Relaxed structures from a DFT study of a neutral In atom on Ga's site in clean GaAs(001)-c(4×4)β, strained by −3.0% in its plane

They can include metastable forms and reference structures, such as a clean host or a free molecule. Learned potentials proposed many of the starting structures, and made any amorphous part.

A slab (As62Ga47H12In), relaxed in r2SCAN+rVV10 with the first 28 atoms held:
122
Lattice="10.9565 0 0 0 10.9565 0 0 0 32.5" pbc="T T F"
H 3.302 0.563 6
H 8.78 0.563 6
H 4.915 2.176 6
H 10.394 2.176 6
H 0.563 3.302 6
H 6.041 3.302 6
H 3.302 6.041 6
H 8.78 6.041 6
H 4.915 7.654 6
H 10.394 7.654 6
H 0.563 8.78 6
H 6.041 8.78 6
As 4.109 1.37 7.02
As 9.587 1.37 7.02
As 1.37 4.109 7.02
As 6.848 4.109 7.02
As 4.109 6.848 7.02
As 9.587 6.848 7.02
As 1.37 9.587 7.02
As 6.848 9.587 7.02
Ga 0 0 8.461
Ga 5.478 0 8.461
Ga 2.739 2.739 8.461
Ga 8.217 2.739 8.461
Ga 0 5.478 8.461
Ga 5.478 5.478 8.461
Ga 2.739 8.217 8.461
Ga 8.217 8.217 8.461
As 1.383 1.33 9.908
As 6.862 1.33 9.913
As 4.069 4.122 9.915
As 9.549 4.121 9.906
As 1.384 6.808 9.913
As 6.861 6.81 9.906
As 4.069 9.601 9.907
As 9.547 9.601 9.915
Ga 5.438 2.697 11.327
Ga 10.917 2.698 11.319
Ga 5.437 8.177 11.317
Ga 10.917 8.176 11.327
Ga 2.661 5.402 11.404
Ga 8.14 5.402 11.385
Ga 2.662 10.88 11.391
Ga 8.14 10.881 11.404
As 4.06 1.318 12.785
As 9.545 1.33 12.789
As 1.292 4.034 12.834
As 6.784 4.044 12.825
As 4.067 6.808 12.786
As 9.535 6.795 12.78
As 1.304 9.519 12.83
As 6.77 9.511 12.831
Ga 2.689 2.667 14.255
Ga 8.181 2.692 14.257
Ga 5.424 5.439 14.251
Ga 10.876 5.424 14.257
Ga 8.166 8.143 14.251
Ga 2.705 8.163 14.26
Ga 5.404 10.9 14.26
Ga 10.901 10.916 14.255
As 1.32 1.309 15.72
As 6.794 1.319 15.677
As 4.059 4.055 15.68
As 9.527 4.058 15.741
As 1.31 6.792 15.677
As 6.795 6.79 15.722
As 4.05 9.536 15.738
As 9.531 9.526 15.68
Ga 5.422 2.678 17.127
Ga 2.672 5.413 17.107
Ga 10.911 8.168 17.127
Ga 8.163 10.905 17.107
Ga 10.911 2.679 17.183
Ga 8.148 5.428 17.195
Ga 5.432 8.158 17.185
Ga 2.674 10.903 17.196
As 4.056 1.347 18.614
As 9.533 1.262 18.591
As 6.769 4.021 18.612
As 1.365 4.051 18.599
As 4.002 6.772 18.582
As 9.562 6.814 18.604
As 1.279 9.527 18.621
As 6.811 9.582 18.59
Ga 8.16 2.63 20.024
Ga 5.312 5.343 20.019
Ga 10.95 5.427 20.024
Ga 8.244 8.268 20.019
Ga 2.694 2.689 20.114
Ga 2.656 8.152 20.051
Ga 5.428 10.93 20.052
Ga 10.891 10.892 20.114
As 6.716 6.868 21.216
As 9.694 3.889 21.368
As 3.973 9.609 21.445
As 1.325 1.301 21.531
As 6.791 1.321 21.556
As 1.306 6.793 21.556
As 4.03 4.033 21.66
As 9.551 9.553 21.66
In 8.171 5.411 22.677
Ga 5.405 8.179 22.681
Ga 10.943 2.642 23.048
Ga 2.667 10.914 23.029
Ga 8.261 0.138 23.083
Ga 5.305 2.483 23.092
Ga 2.487 5.321 23.083
Ga 0.144 8.278 23.092
As 4.151 6.852 24.251
As 6.732 9.433 24.253
As 6.791 4.094 24.392
As 9.488 6.792 24.391
As 3.899 1.287 24.653
As 9.667 1.327 24.663
As 1.3 3.917 24.665
As 1.34 9.683 24.655
As 5.845 5.904 25.785
As 7.679 7.737 25.785
As 3.21 8.539 25.777
As 5.043 10.374 25.777
As 8.556 3.183 25.851
As 10.4 5.027 25.851

A slab (As62Ga47H12In), relaxed in r2SCAN+rVV10 with the first 28 atoms held:
122
Lattice="10.9565 0 0 0 10.9565 0 0 0 32.5" pbc="T T F"
H 3.302 0.563 6
H 8.78 0.563 6
H 4.915 2.176 6
H 10.394 2.176 6
H 0.563 3.302 6
H 6.041 3.302 6
H 3.302 6.041 6
H 8.78 6.041 6
H 4.915 7.654 6
H 10.394 7.654 6
H 0.563 8.78 6
H 6.041 8.78 6
As 4.109 1.37 7.02
As 9.587 1.37 7.02
As 1.37 4.109 7.02
As 6.848 4.109 7.02
As 4.109 6.848 7.02
As 9.587 6.848 7.02
As 1.37 9.587 7.02
As 6.848 9.587 7.02
Ga 0 0 8.461
Ga 5.478 0 8.461
Ga 2.739 2.739 8.461
Ga 8.217 2.739 8.461
Ga 0 5.478 8.461
Ga 5.478 5.478 8.461
Ga 2.739 8.217 8.461
Ga 8.217 8.217 8.461
As 1.384 1.33 9.909
As 6.862 1.329 9.911
As 4.068 4.123 9.913
As 9.548 4.122 9.908
As 1.384 6.808 9.911
As 6.862 6.808 9.907
As 4.069 9.601 9.908
As 9.548 9.601 9.913
Ga 5.438 2.697 11.323
Ga 10.916 2.699 11.319
Ga 5.438 8.177 11.317
Ga 10.918 8.176 11.325
Ga 2.661 5.402 11.402
Ga 8.14 5.401 11.392
Ga 2.663 10.88 11.395
Ga 8.141 10.881 11.402
As 4.063 1.321 12.786
As 9.544 1.329 12.787
As 1.293 4.036 12.832
As 6.779 4.038 12.827
As 4.067 6.807 12.784
As 9.539 6.799 12.783
As 1.303 9.516 12.831
As 6.772 9.512 12.829
Ga 2.691 2.672 14.253
Ga 8.176 2.685 14.258
Ga 5.418 5.434 14.251
Ga 10.882 5.428 14.259
Ga 2.704 8.16 14.259
Ga 8.17 8.15 14.252
Ga 5.409 10.903 14.258
Ga 10.898 10.914 14.254
As 1.322 1.309 15.71
As 6.799 1.309 15.689
As 4.05 4.059 15.691
As 9.523 4.06 15.729
As 1.318 6.789 15.687
As 6.799 6.785 15.707
As 4.05 9.539 15.729
As 9.528 9.535 15.69
Ga 5.421 2.677 17.124
Ga 2.67 5.414 17.138
Ga 10.914 8.172 17.126
Ga 8.164 10.903 17.14
Ga 10.906 2.678 17.162
Ga 8.15 5.43 17.186
Ga 5.436 8.154 17.16
Ga 2.676 10.906 17.187
As 4.058 1.342 18.609
As 9.544 1.285 18.603
As 1.33 4.044 18.604
As 6.77 4.025 18.601
As 4.024 6.791 18.586
As 9.562 6.816 18.596
As 1.282 9.537 18.616
As 6.81 9.54 18.596
Ga 8.17 2.664 20.028
Ga 5.345 5.367 20.017
Ga 10.919 5.424 20.037
Ga 2.668 8.171 20.043
Ga 8.244 8.236 20.044
Ga 5.425 10.903 20.031
Ga 2.676 2.681 20.092
Ga 10.899 10.901 20.116
As 6.796 6.788 21.303
As 9.601 3.981 21.445
As 1.329 1.304 21.548
As 6.838 1.265 21.489
As 1.309 6.804 21.519
As 3.976 9.614 21.465
As 3.984 4.079 21.58
As 9.561 9.553 21.65
Ga 8.168 5.42 22.683
Ga 5.429 8.17 22.672
Ga 10.927 2.671 23.026
Ga 2.488 5.341 23.039
Ga 8.281 0.14 23.071
Ga 0.131 8.248 23.052
Ga 2.635 10.887 23.086
In 5.27 2.449 23.175
As 9.449 6.739 24.229
As 4.178 6.828 24.228
As 6.721 9.453 24.246
As 6.919 4.207 24.343
As 1.32 3.933 24.619
As 9.681 1.347 24.652
As 1.304 9.598 24.668
As 3.787 1.178 24.852
As 7.746 7.75 25.711
As 8.617 3.246 25.825
As 10.432 5.087 25.769
As 5.917 5.945 25.758
As 3.176 8.442 25.777
As 5.016 10.263 25.843

A slab (As62Ga47H12In), relaxed in r2SCAN+rVV10 with the first 28 atoms held:
122
Lattice="10.9565 0 0 0 10.9565 0 0 0 32.5" pbc="T T F"
H 3.302 0.563 6
H 8.78 0.563 6
H 4.915 2.176 6
H 10.394 2.176 6
H 0.563 3.302 6
H 6.041 3.302 6
H 3.302 6.041 6
H 8.78 6.041 6
H 4.915 7.654 6
H 10.394 7.654 6
H 0.563 8.78 6
H 6.041 8.78 6
As 4.109 1.37 7.02
As 9.587 1.37 7.02
As 1.37 4.109 7.02
As 6.848 4.109 7.02
As 4.109 6.848 7.02
As 9.587 6.848 7.02
As 1.37 9.587 7.02
As 6.848 9.587 7.02
Ga 0 0 8.461
Ga 5.478 0 8.461
Ga 2.739 2.739 8.461
Ga 8.217 2.739 8.461
Ga 0 5.478 8.461
Ga 5.478 5.478 8.461
Ga 2.739 8.217 8.461
Ga 8.217 8.217 8.461
As 1.383 1.331 9.907
As 6.862 1.33 9.912
As 4.069 4.122 9.914
As 9.548 4.122 9.907
As 1.384 6.808 9.912
As 6.862 6.808 9.906
As 4.069 9.601 9.907
As 9.548 9.601 9.914
Ga 5.438 2.696 11.328
Ga 10.916 2.699 11.318
Ga 5.438 8.176 11.315
Ga 10.918 8.177 11.328
Ga 2.661 5.402 11.403
Ga 8.14 5.402 11.39
Ga 2.662 10.88 11.391
Ga 8.14 10.881 11.403
As 4.059 1.318 12.786
As 9.545 1.331 12.786
As 1.292 4.034 12.831
As 6.782 4.041 12.828
As 4.069 6.807 12.784
As 9.538 6.797 12.783
As 1.305 9.52 12.831
As 6.771 9.51 12.829
Ga 2.687 2.669 14.254
Ga 8.18 2.688 14.259
Ga 5.421 5.437 14.253
Ga 10.88 5.425 14.259
Ga 8.168 8.147 14.253
Ga 2.708 8.164 14.257
Ga 5.404 10.897 14.257
Ga 10.899 10.919 14.254
As 1.318 1.311 15.72
As 6.791 1.312 15.676
As 4.05 4.057 15.683
As 9.528 4.058 15.737
As 1.318 6.795 15.676
As 6.798 6.788 15.718
As 4.055 9.531 15.74
As 9.528 9.536 15.683
Ga 5.417 2.675 17.119
Ga 2.673 5.421 17.119
Ga 10.915 8.173 17.118
Ga 8.156 10.905 17.119
Ga 10.909 2.681 17.183
Ga 8.15 5.427 17.192
Ga 5.44 8.151 17.186
Ga 2.676 10.902 17.188
As 4.059 1.341 18.606
As 9.518 1.28 18.595
As 6.764 4.018 18.6
As 1.347 4.066 18.603
As 4.025 6.763 18.596
As 9.566 6.819 18.592
As 1.286 9.525 18.613
As 6.821 9.559 18.604
Ga 8.146 2.65 20.037
Ga 5.338 5.333 20.041
Ga 10.93 5.441 20.036
Ga 2.67 8.151 20.04
Ga 8.255 8.242 20.041
Ga 5.429 10.917 20.041
Ga 2.7 2.705 20.085
Ga 10.875 10.887 20.085
As 6.789 6.795 21.279
As 9.583 4.001 21.412
As 3.99 9.593 21.437
As 6.789 1.301 21.547
As 1.251 1.376 21.455
As 1.326 6.794 21.547
As 4.041 4.003 21.658
As 9.581 9.542 21.658
Ga 8.155 5.428 22.645
Ga 5.426 8.159 22.66
Ga 10.888 2.698 22.991
Ga 8.275 0.124 23.061
Ga 5.335 2.47 23.107
Ga 2.502 5.308 23.061
Ga 0.158 8.249 23.107
In 2.603 0.022 23.198
As 6.877 4.146 24.217
As 9.438 6.707 24.216
As 4.169 6.832 24.231
As 6.752 9.415 24.233
As 9.683 1.333 24.616
As 1.294 3.901 24.618
As 4.069 1.378 24.878
As 1.248 9.513 24.88
As 5.902 5.859 25.701
As 7.725 7.681 25.701
As 8.549 3.2 25.755
As 10.382 5.033 25.754
As 3.273 8.46 25.83
As 5.124 10.312 25.831

A slab (As62Ga47H12In), relaxed in r2SCAN+rVV10 with the first 28 atoms held:
122
Lattice="10.9565 0 0 0 10.9565 0 0 0 32.5" pbc="T T F"
H 3.302 0.563 6
H 8.78 0.563 6
H 4.915 2.176 6
H 10.394 2.176 6
H 0.563 3.302 6
H 6.041 3.302 6
H 3.302 6.041 6
H 8.78 6.041 6
H 4.915 7.654 6
H 10.394 7.654 6
H 0.563 8.78 6
H 6.041 8.78 6
As 4.109 1.37 7.02
As 9.587 1.37 7.02
As 1.37 4.109 7.02
As 6.848 4.109 7.02
As 4.109 6.848 7.02
As 9.587 6.848 7.02
As 1.37 9.587 7.02
As 6.848 9.587 7.02
Ga 0 0 8.461
Ga 5.478 0 8.461
Ga 2.739 2.739 8.461
Ga 8.217 2.739 8.461
Ga 0 5.478 8.461
Ga 5.478 5.478 8.461
Ga 2.739 8.217 8.461
Ga 8.217 8.217 8.461
As 1.383 1.33 9.907
As 6.862 1.33 9.913
As 4.07 4.124 9.912
As 9.548 4.121 9.908
As 1.383 6.809 9.913
As 6.861 6.807 9.905
As 4.068 9.601 9.908
As 9.548 9.602 9.913
Ga 5.439 2.701 11.327
Ga 10.917 2.697 11.319
Ga 5.437 8.173 11.314
Ga 10.918 8.179 11.328
Ga 2.664 5.403 11.401
Ga 8.137 5.4 11.389
Ga 2.661 10.88 11.394
Ga 8.142 10.882 11.403
As 4.058 1.325 12.782
As 9.546 1.329 12.79
As 1.299 4.032 12.827
As 6.782 4.041 12.834
As 4.067 6.808 12.788
As 9.532 6.8 12.778
As 1.303 9.52 12.835
As 6.774 9.505 12.823
Ga 10.88 5.424 14.24
Ga 5.406 10.898 14.24
Ga 2.689 2.67 14.261
Ga 8.181 2.686 14.264
Ga 5.419 5.438 14.258
Ga 8.167 8.149 14.255
Ga 2.704 8.163 14.264
Ga 10.899 10.917 14.264
As 1.32 1.312 15.727
As 6.798 1.291 15.671
As 4.051 4.059 15.695
As 9.547 4.057 15.726
As 1.299 6.79 15.672
As 6.798 6.791 15.721
As 9.526 9.533 15.695
As 4.049 9.554 15.726
Ga 5.422 2.652 17.106
Ga 2.646 5.416 17.116
Ga 10.911 8.169 17.132
Ga 8.163 10.904 17.142
Ga 10.914 2.682 17.194
Ga 8.176 5.431 17.173
Ga 5.438 8.183 17.162
Ga 2.676 10.907 17.204
As 6.845 3.952 18.536
As 3.955 6.849 18.527
As 9.544 1.271 18.62
As 4.055 1.353 18.626
As 1.35 4.052 18.634
As 9.564 6.815 18.611
As 1.267 9.541 18.628
As 6.812 9.56 18.619
Ga 8.175 2.637 20.056
Ga 2.666 2.662 20.14
In 5.303 5.308 20.071
Ga 10.923 5.427 20.058
Ga 2.641 8.172 20.056
Ga 8.261 8.258 20.054
Ga 5.424 10.925 20.057
Ga 10.887 10.89 20.13
As 6.858 6.856 21.383
As 9.605 3.976 21.457
As 3.976 9.605 21.457
As 1.296 1.295 21.562
As 6.786 1.314 21.56
As 1.317 6.784 21.56
As 9.559 9.559 21.675
As 3.936 3.935 21.788
Ga 8.189 5.417 22.708
Ga 5.42 8.192 22.707
Ga 8.254 0.135 23.094
Ga 5.322 2.444 23.141
Ga 10.91 2.664 23.062
Ga 2.445 5.32 23.142
Ga 0.136 8.254 23.093
Ga 2.663 10.908 23.062
As 4.144 6.85 24.248
As 6.849 4.142 24.251
As 9.446 6.717 24.288
As 6.717 9.447 24.291
As 3.912 1.262 24.708
As 9.656 1.327 24.674
As 1.262 3.912 24.71
As 1.328 9.653 24.675
As 5.872 5.874 25.725
As 7.694 7.693 25.739
As 8.512 3.199 25.802
As 10.342 5.031 25.842
As 3.198 8.508 25.802
As 5.029 10.341 25.841

A slab (As62Ga47H12In), relaxed in r2SCAN+rVV10 with the first 28 atoms held:
122
Lattice="10.9565 0 0 0 10.9565 0 0 0 32.5" pbc="T T F"
H 3.302 0.563 6
H 8.78 0.563 6
H 4.915 2.176 6
H 10.394 2.176 6
H 0.563 3.302 6
H 6.041 3.302 6
H 3.302 6.041 6
H 8.78 6.041 6
H 4.915 7.654 6
H 10.394 7.654 6
H 0.563 8.78 6
H 6.041 8.78 6
As 4.109 1.37 7.02
As 9.587 1.37 7.02
As 1.37 4.109 7.02
As 6.848 4.109 7.02
As 4.109 6.848 7.02
As 9.587 6.848 7.02
As 1.37 9.587 7.02
As 6.848 9.587 7.02
Ga 0 0 8.461
Ga 5.478 0 8.461
Ga 2.739 2.739 8.461
Ga 8.217 2.739 8.461
Ga 0 5.478 8.461
Ga 5.478 5.478 8.461
Ga 2.739 8.217 8.461
Ga 8.217 8.217 8.461
As 1.383 1.33 9.91
As 6.863 1.331 9.91
As 4.069 4.123 9.915
As 9.547 4.121 9.906
As 1.384 6.809 9.911
As 6.861 6.809 9.908
As 4.069 9.601 9.907
As 9.548 9.601 9.915
Ga 5.442 2.699 11.326
Ga 10.913 2.698 11.318
Ga 5.436 8.177 11.316
Ga 10.92 8.177 11.328
Ga 2.661 5.404 11.402
Ga 8.139 5.398 11.389
Ga 2.663 10.878 11.394
Ga 8.142 10.885 11.401
As 4.068 1.317 12.782
As 9.545 1.329 12.793
As 1.286 4.037 12.827
As 6.781 4.042 12.834
As 4.066 6.809 12.787
As 9.541 6.792 12.778
As 1.306 9.517 12.835
As 6.77 9.518 12.823
Ga 2.688 2.669 14.235
Ga 8.167 8.148 14.233
Ga 8.179 2.687 14.265
Ga 5.418 5.44 14.257
Ga 10.88 5.426 14.264
Ga 2.705 8.161 14.268
Ga 5.408 10.9 14.263
Ga 10.901 10.914 14.261
As 1.339 1.309 15.708
As 6.796 1.311 15.691
As 4.031 4.06 15.675
As 9.527 4.061 15.742
As 1.317 6.788 15.693
As 6.795 6.809 15.705
As 4.053 9.536 15.743
As 9.529 9.514 15.676
Ga 5.394 2.678 17.106
Ga 2.67 5.413 17.144
Ga 10.912 8.167 17.135
Ga 8.164 10.88 17.116
Ga 10.936 2.683 17.162
Ga 8.149 5.456 17.174
Ga 5.437 8.161 17.191
Ga 2.68 10.903 17.201
As 9.608 1.212 18.538
As 6.694 4.095 18.538
As 4.06 1.347 18.625
As 1.342 4.051 18.63
As 4.013 6.785 18.607
As 9.562 6.813 18.614
As 1.293 9.518 18.626
As 6.813 9.565 18.622
In 8.15 2.65 20.077
Ga 2.691 2.687 20.124
Ga 5.318 5.363 20.053
Ga 10.942 5.446 20.063
Ga 2.661 8.154 20.061
Ga 8.242 8.24 20.054
Ga 5.407 10.907 20.069
Ga 10.913 10.879 20.12
As 6.796 6.787 21.307
As 1.313 1.314 21.547
As 3.968 9.592 21.469
As 9.693 4.047 21.56
As 1.322 6.803 21.564
As 6.707 1.231 21.673
As 4.025 4.027 21.666
As 9.552 9.561 21.662
Ga 8.167 5.443 22.71
Ga 5.43 8.164 22.684
Ga 8.269 0.109 23.133
Ga 5.269 2.492 23.144
Ga 0.012 2.663 23.104
Ga 2.489 5.319 23.092
Ga 0.126 8.264 23.089
Ga 2.655 10.916 23.056
As 4.153 6.85 24.245
As 6.849 4.147 24.255
As 9.419 6.75 24.286
As 6.729 9.416 24.28
As 3.863 1.292 24.711
As 9.679 1.328 24.69
As 1.332 3.935 24.718
As 1.32 9.66 24.67
As 5.866 5.869 25.738
As 8.536 3.217 25.792
As 10.368 5.052 25.803
As 7.678 7.691 25.774
As 3.203 8.523 25.784
As 5.028 10.362 25.799

A slab (As62Ga47H12In), relaxed in r2SCAN+rVV10 with the first 28 atoms held:
122
Lattice="10.9565 0 0 0 10.9565 0 0 0 32.5" pbc="T T F"
H 3.302 0.563 6
H 8.78 0.563 6
H 4.915 2.176 6
H 10.394 2.176 6
H 0.563 3.302 6
H 6.041 3.302 6
H 3.302 6.041 6
H 8.78 6.041 6
H 4.915 7.654 6
H 10.394 7.654 6
H 0.563 8.78 6
H 6.041 8.78 6
As 4.109 1.37 7.02
As 9.587 1.37 7.02
As 1.37 4.109 7.02
As 6.848 4.109 7.02
As 4.109 6.848 7.02
As 9.587 6.848 7.02
As 1.37 9.587 7.02
As 6.848 9.587 7.02
Ga 0 0 8.461
Ga 5.478 0 8.461
Ga 2.739 2.739 8.461
Ga 8.217 2.739 8.461
Ga 0 5.478 8.461
Ga 5.478 5.478 8.461
Ga 2.739 8.217 8.461
Ga 8.217 8.217 8.461
As 1.385 1.332 9.906
As 6.861 1.33 9.913
As 4.068 4.121 9.912
As 9.549 4.122 9.908
As 1.383 6.809 9.913
As 6.862 6.809 9.906
As 4.07 9.601 9.908
As 9.548 9.601 9.913
Ga 5.435 2.697 11.328
Ga 10.921 2.701 11.319
Ga 5.44 8.177 11.317
Ga 10.917 8.178 11.329
Ga 2.66 5.399 11.4
Ga 8.142 5.404 11.39
Ga 2.665 10.885 11.391
Ga 8.142 10.881 11.401
As 4.062 1.319 12.793
As 9.551 1.328 12.781
As 1.293 4.036 12.837
As 6.777 4.044 12.823
As 4.07 6.802 12.778
As 9.537 6.8 12.787
As 1.303 9.525 12.827
As 6.774 9.511 12.831
Ga 8.18 2.688 14.24
Ga 2.706 8.161 14.24
Ga 2.688 2.67 14.261
Ga 5.42 5.438 14.255
Ga 10.879 5.428 14.264
Ga 8.167 8.149 14.261
Ga 5.41 10.897 14.264
Ga 10.899 10.917 14.259
As 1.317 1.31 15.725
As 6.818 1.308 15.672
As 4.053 4.06 15.692
As 9.507 4.062 15.725
As 1.316 6.811 15.673
As 6.795 6.788 15.723
As 4.054 9.514 15.725
As 9.529 9.536 15.695
Ga 5.451 2.681 17.103
Ga 2.674 5.444 17.114
Ga 10.913 8.174 17.135
Ga 8.167 10.906 17.145
Ga 10.882 2.681 17.163
Ga 8.146 5.43 17.202
Ga 5.435 8.152 17.193
Ga 2.675 10.876 17.172
As 4.129 1.275 18.535
As 1.273 4.124 18.544
As 9.535 1.285 18.624
As 6.766 4.02 18.621
As 4.024 6.77 18.615
As 9.552 6.827 18.609
As 1.281 9.532 18.632
As 6.825 9.548 18.617
In 2.703 2.697 20.137
Ga 8.158 2.658 20.06
Ga 5.357 5.36 20.062
Ga 10.905 5.447 20.056
Ga 2.66 8.155 20.061
Ga 8.244 8.241 20.06
Ga 5.445 10.908 20.056
Ga 10.874 10.878 20.131
As 6.802 6.801 21.32
As 9.61 3.975 21.46
As 3.974 9.611 21.46
As 1.24 1.24 21.641
As 6.789 1.316 21.559
As 1.317 6.788 21.56
As 9.545 9.546 21.677
As 4.114 4.115 21.777
Ga 8.168 5.413 22.684
Ga 5.415 8.171 22.683
Ga 8.262 0.144 23.098
Ga 5.349 2.491 23.129
Ga 10.89 2.664 23.092
Ga 2.491 5.348 23.131
Ga 0.144 8.262 23.097
Ga 2.663 10.889 23.093
As 9.438 6.73 24.248
As 6.877 4.151 24.28
As 4.152 6.877 24.277
As 6.729 9.44 24.25
As 3.919 1.295 24.682
As 9.641 1.338 24.708
As 1.294 3.919 24.684
As 1.337 9.64 24.708
As 5.892 5.894 25.734
As 7.712 7.712 25.721
As 8.542 3.241 25.833
As 10.376 5.068 25.804
As 3.24 8.54 25.831
As 5.065 10.376 25.804

A slab (As62Ga47H12In), relaxed in r2SCAN+rVV10 with the first 28 atoms held:
122
Lattice="10.9565 0 0 0 10.9565 0 0 0 32.5" pbc="T T F"
H 3.302 0.563 6
H 8.78 0.563 6
H 4.915 2.176 6
H 10.394 2.176 6
H 0.563 3.302 6
H 6.041 3.302 6
H 3.302 6.041 6
H 8.78 6.041 6
H 4.915 7.654 6
H 10.394 7.654 6
H 0.563 8.78 6
H 6.041 8.78 6
As 4.109 1.37 7.02
As 9.587 1.37 7.02
As 1.37 4.109 7.02
As 6.848 4.109 7.02
As 4.109 6.848 7.02
As 9.587 6.848 7.02
As 1.37 9.587 7.02
As 6.848 9.587 7.02
Ga 0 0 8.461
Ga 5.478 0 8.461
Ga 2.739 2.739 8.461
Ga 8.217 2.739 8.461
Ga 0 5.478 8.461
Ga 5.478 5.478 8.461
Ga 2.739 8.217 8.461
Ga 8.217 8.217 8.461
As 1.384 1.329 9.911
As 6.859 1.335 9.909
As 4.074 4.12 9.911
As 9.549 4.121 9.911
As 1.378 6.811 9.909
As 6.861 6.809 9.91
As 4.068 9.602 9.91
As 9.55 9.596 9.911
Ga 5.438 2.697 11.333
Ga 10.918 2.697 11.323
Ga 5.436 8.179 11.32
Ga 10.917 8.177 11.333
Ga 2.661 5.402 11.385
Ga 8.141 5.402 11.395
Ga 2.663 10.88 11.401
Ga 8.14 10.882 11.385
As 4.062 1.32 12.797
As 9.547 1.311 12.778
As 1.312 4.033 12.823
As 6.781 4.041 12.837
As 4.048 6.81 12.774
As 9.538 6.798 12.791
As 1.303 9.517 12.842
As 6.77 9.531 12.819
Ga 8.179 2.66 14.245
Ga 5.392 5.437 14.238
Ga 10.907 5.425 14.246
Ga 8.168 8.175 14.238
Ga 2.691 2.67 14.27
Ga 2.702 8.159 14.274
Ga 5.408 10.902 14.274
Ga 10.897 10.913 14.27
As 6.723 6.862 15.649
As 1.329 1.299 15.732
As 6.797 1.313 15.705
As 9.598 3.987 15.671
As 4.053 4.059 15.707
As 1.316 6.788 15.705
As 4.039 9.545 15.75
As 9.527 9.532 15.708
Ga 5.399 2.657 17.149
Ga 10.933 8.19 17.15
Ga 10.928 2.662 17.197
Ga 2.672 5.414 17.155
In 8.146 5.43 17.229
Ga 5.415 8.174 17.198
Ga 2.675 10.902 17.212
Ga 8.163 10.905 17.154
As 4.042 1.333 18.639
As 9.532 1.285 18.631
As 1.342 4.052 18.639
As 4.026 6.771 18.621
As 1.293 9.542 18.647
As 6.813 9.557 18.629
As 6.688 3.938 18.724
As 9.645 6.894 18.716
Ga 8.159 2.625 20.104
Ga 2.686 2.687 20.137
Ga 5.307 5.343 20.099
Ga 10.955 5.427 20.105
Ga 2.664 8.153 20.073
Ga 8.243 8.272 20.099
Ga 5.427 10.922 20.072
Ga 10.892 10.9 20.138
As 6.791 6.791 21.319
As 9.608 3.975 21.476
As 3.979 9.604 21.473
As 1.311 1.316 21.563
As 6.793 1.287 21.597
As 1.339 6.79 21.598
As 4.006 4.024 21.7
As 9.559 9.577 21.701
Ga 8.163 5.417 22.689
Ga 5.422 8.163 22.694
Ga 8.265 0.135 23.138
Ga 5.318 2.487 23.105
Ga 10.92 2.664 23.075
Ga 2.491 5.316 23.138
Ga 0.139 8.265 23.106
Ga 2.662 10.918 23.063
As 6.853 4.15 24.26
As 9.432 6.729 24.258
As 4.157 6.854 24.269
As 6.728 9.427 24.271
As 3.913 1.295 24.683
As 9.67 1.337 24.702
As 1.289 3.913 24.702
As 1.332 9.667 24.684
As 5.887 5.88 25.742
As 7.705 7.696 25.743
As 8.531 3.223 25.807
As 10.36 5.056 25.808
As 3.215 8.534 25.803
As 5.045 10.367 25.803
